Calculated properties

C₄H₄N₂S₂ [P2₁/c] / r2SCAN+rVV10 / hole mass (along b) 3.2 m_e / hole mass (at 4° from the normal to the ab plane) 13 m_e